When ligand exchange between [TiOF₂(OH)₂]²⁻ and HF in water (yielding [TiOF₃(OH)]²⁻ + H₂O) is calculated with PBE0-D3(BJ)/SMD//B3LYP-D4 with no outer waters (remark: not checked against measurements, and ωB97M-V/SMD's mean absolute error on binding constants is 8.1 log units), the log K value for the reaction at 25 °C is 12.1.